At the HSE06 on r2SCAN geometries level, an O atom (bonded to 1 In, 1 Ga and 1 Zn; 3.86 Å from the defect) at an O vacancy holding one H (charge -1; as H on metal; the missing O was bonded to 2 In, 1 Ga and 1 Zn; nearest metals Ga at 1.7 Å, Zn at 2.6 Å, In at 2.6 Å, In at 3.0 Å and Zn at 3.4 Å) in amorphous InGaZnO4 of low density (4.75 g/cm³) (remark: such values missed their lab check; a learned potential made the glass; it may ionize in a larger cell; metals trap two of the electrons, and in HSE06 such forms are almost never as stable as charge +1; includes a lasting rearrangement of the glass) shows a C_Q(¹⁷O) of 5.38 MHz.